crystal & space group & method & valence spin splitting [meV] & conduction spin splitting [meV] \\
\hline
orthorhombic Ag$_3$PaCl$_8$ & C222 & r²SCAN+SOC & 7 & 0.00 \\